Computed values

Q: What does an optimally tuned hybrid with spin-orbit coupling give for ZnBa2As2 (space group Ibam)?
A: The computed band gap is 1.24 eV.

Task: estimate the r2SCAN+U+rVV10 result for Fe11O12 (space group P-1).
Answer: shear modulus 69 GPa and Young's modulus 184 GPa

Task: estimate the DFT-r2SCAN result for the neutral V_O defect in HgLa3O2 (space group Immm).
Answer: change of the net moment by a vacancy 0.00 μB

Task: estimate the r2SCAN+D4 result for TaSe2 (space group P-6m2).
Answer: barrier to sliding 1.21 meV/Å² and barrier to sliding, at the harder gap if there are two 1.26 meV/Å²

Task: estimate the DFT-r2SCAN result for GdNiBi (space group F-43m).
Answer: formation energy -0.72 eV/atom

Task: estimate the DFT-HSE06 result for Ga11CoSe30 (space group P1).
Answer: computed band gap 0.61 eV

Q: What does r2SCAN+rVV10 give for ScOBr (space group Pmmn)?
A: The density is 3.87 g/cm³, the energy above competing phases is -35 meV/atom and the cohesive energy is 5.93 eV/atom.

Task: estimate the DFT-r2SCAN result for the (212) surface of HfTiRh2 (space group P4/mmm).
Answer: work function 3.85 eV

Q: What does DFT-r2SCAN give for Ga2V3O8 (space group P63mc)?
A: The magnetic moment is 0.00 μB/atom.

Task: estimate the DFT-r2SCAN result for Zn3MoZr4 (space group P4/mmm).
Answer: formation energy -0.26 eV/atom

Task: estimate the DFT-r2SCAN result for Ga3Sc9O2 (space group P-3m1).
Answer: density 4.31 g/cm³, energy above competing phases 23 meV/atom, cohesive energy 4.87 eV/atom and states at Fermi level 0.51 per eV per atom

Q: What does DFT-r2SCAN give for SnZr5Sb3 (space group P6_3/mcm)?
A: The shear modulus is 58 GPa and the Young's modulus is 148 GPa.

Task: estimate the r2SCANh result for Ga2GeSe (space group I-42d).
Answer: computed band gap 1.34 eV

Task: estimate the DFT-r2SCAN result for the (013) Au2SrAs4 surface (space group Fddd).
Answer: work function 4.31 eV

Q: What does DFT-r2SCAN give for In2ZnGeN4 (space group I-42m)?
A: The density is 6.56 g/cm³, the energy above competing phases is 45 meV/atom and the cohesive energy is 3.82 eV/atom.

Q: What does r2SCAN+rVV10 give for ZrFeF6 (space group R-3)?
A: The volume is 13.8 Å³/atom.

Task: estimate the DFT-HSE06 result for TaGaO3 (space group C2/m).
Answer: computed band gap 3.01 eV

Task: estimate the RPBE result for the (112) surface of α-WB (space group I41/amd).
Answer: adsorption energy of H by RPBE -0.08 eV

Task: estimate the a calculation of effective masses (r2SCAN on HSE06's structure, without spin-orbit coupling) result for ordered Mg0.75Hg0.25S (space group P-43m).
Answer: distance from the electrons' edge to the other spin's 0.00 eV, electrons' distance to the next band at their edge 1.80 eV, holes' least distance to the next band, among the states near their edge 0.00 eV, hole mass in the lightest direction 1.35 mₑ, hole mass in the heaviest direction 1.35 mₑ and distance from the holes' edge to the other spin's 0.00 eV

Q: What does a search for surface states (r2SCAN) give for Mg3Al2N4 (space group C2/c)?
A: The computed reach of empty surface states into the gap is 1.31 eV, the computed reach of filled surface states into the gap is 0.01 eV and the computed part of the gap that surface states fill is 1.33 eV.

Q: What does r2SCAN+rVV10, against HSE06's band edges give for interstitial O in Cu2InGaTe2Se2 (space group C2)?
A: The defect's acceptor level, above the valence-band top is 0.35 eV and the defect's deepest level, from the nearer band edge is 0.35 eV.

Task: estimate the DFT-HSE06 result for AgTlSe (space group Pnma).
Answer: computed band gap 1.07 eV

Task: estimate the DFT-r2SCAN result for Ag3AsSe4 (space group Pmn2_1).
Answer: electronic permittivity by r2SCAN 10.58

Q: What does DFT-r2SCAN give for the (001) InTa3 surface (space group P4/mmm)?
A: The adsorption energy of whole H2O in r2SCAN is -0.79 eV.

Task: estimate the the Bethe-Salpeter equation (on r2SCAN's bands) result for Li2SiOS2 (space group Cmc2_1).
Answer: binding energy of the lowest singlet exciton by the Bethe-Salpeter equation 0.743 eV, height of the first bright exciton above the lowest singlet 359 meV, separation of the lowest singlet from the first that isn't dark 359 meV, total oscillator strength of the first bright exciton 0.20 per nm³, best-polarised oscillator strength of the first bright exciton 0.6 per nm³ and height of the lowest singlet exciton above the lowest triplet 267.3 meV

Q: What does B3LYP give for V7TiY8O32 (space group I-4)?
A: The computed band gap is 0.69 eV.

Q: What does DFT-r2SCAN give for the (301) Au4Pd4Zr surface (space group I4/mmm)?
A: The adsorption energy of whole H2S in r2SCAN is -0.82 eV.

Q: What does DFT-r2SCAN give for ZnSiF6 (space group R-3)?
A: The formation energy is -3.12 eV/atom.

Task: estimate the DFT-r2SCAN result for Mg15Hf48AuN16 (space group Fmm2).
Answer: formation energy -0.76 eV/atom

Q: What does DFT-r2SCAN give for AgGa5Te8 (space group P-42m)?
A: The electronic permittivity by r2SCAN is 10.03.

Task: estimate the DFT-HSE06 result for GaHo3O6 (space group Cmc2_1) (remark: 4f moments left out).
Answer: magnetic moment 0.00 μB/atom

Q: What does DFT-r2SCAN give for V2TiB4 (space group Immm)?
A: The bulk modulus is 277 GPa.